Computed values

According to PBEsol, CrMo2Fe6Si3 (Immm) has a ΔH$_{f}$ of -0.27 eV per atom. At the PET-OMat-S (machine-learned potential) level, ScCo$_{4}$Zn (F$\bar{4}$3m, no. 216) shows a G$_{H}$ of 48.44 GPa, a Young's modulus (Voigt–Reuss–Hill average) of 129.3 GPa, an elastic stiffness coefficient c$_{11}$ of 178.4 GPa, an elastic stiffness coefficient c$_{12}$ of 106.4 GPa, an elastic stiffness coefficient c$_{44}$ of 59.08 GPa and an isotropic Poisson ratio (VRH) of 0.335. According to PBEsol0, BTe (P$\bar{3}$m1, no. 164) has a calculated min. direct gap of 3.913 eV. According to HSE06, Zr2FeGe (P21/m) (remark: doubtful: it relaxed to a cell whose proportions differ from the given one's by over 8%) has a calculated electronic band gap of 0.00 eV. According to r²SCAN+D3(BJ), Zn$_{6}$HfO$_{8}$ (Fm$\bar{3}$m, no. 225) has a total (electronic + ionic) dielectric constant of 23.2. At the rev-vdW-DF2 level, HfNb (Fd-3m) shows an atomic volume of 19.6 Å³ per atom. In the lab, Cu2HgGeS4 (high-temperature orthorhombic, Pmn21) shows a band gap of 1.6 eV. According to PBE0, stannite Cu$_{2}$HgGeS$_{4}$ has a calculated min. direct gap of 1.861 eV. At the Hartree-Fock level, ordered SrSe$_{1.5}$S$_{1.5}$ (P1, no. 1) (remark: doubtful: it includes the strain energy of another functional's geometry) shows a mixing energy relative to SrSe$_{3}$ and SrS$_{3}$ in the Pc structure of 8.030 meV per atom. According to GAM, ordered Ca$_{2}$NCl$_{0.5}$I$_{0.5}$ (R$\bar{3}$m, no. 166) ((11$\bar{2}$0) in-plane biaxial strain of +2.4%) has a strain energy of 7.293 meV per atom and a mean in-plane stress σ$_{∥}$ (positive = tensile) of 2.301 GPa. According to HSE06, zinc-blende gallium antimonide has an atomic volume of 28.9 Å³ per atom. According to r²SCAN+D3(BJ), MgGa2Se2Te2 (C2) has a hole effective mass (harmonic mean over directions) of 0.344 m0. At the PBEsol+D3 level, barium zincate (BaZnO$_{2}$) (Cmcm, no. 63) (15 GPa) shows a calculated min. direct gap of 2.713 eV. According to PBEsol+U, SrMg2Hf2O7 (I4/mmm) has a calculated min. direct gap of 4.125 eV. At the optB88-vdW level, La$_{6}$As$_{2}$PSb$_{3}$ (C2/m, no. 12) shows a calculated electronic band gap of 0.00 eV. According to r2SCAN, LaRhGe3 (I4mm) has a N(E) within ~0.2 eV of E$_{F}$ of 0.319 states/eV per atom. At the vdW-DF2 level, Au$_{2}$ZnSiS$_{4}$ (I$\bar{4}$2m, no. 121) (remark: without LO-TO splitting) shows a highest optical phonon frequency at Γ of 430 cm⁻¹.